[LAK on r2SCAN geometries] low-density amorphous InGaZnO4 (5.53 g/cm³), O atom (bonded to 2 In, 1 Ga and 1 Zn; 3.25 Å from the defect) at an O vacancy holding two H (charge 0; as two H on metals; the missing O was bonded to 1 In, 1 Ga and 1 Zn; nearest metals Zn at 2.6 Å, In at 2.6 Å, Ga at 2.7 Å, Zn at 2.9 Å and Zn at 3.2 Å) (remark: such values missed their lab check; a learned potential made the glass): ¹⁷O NMR quadrupolar coupling parameter C_Q = -2.69 MHz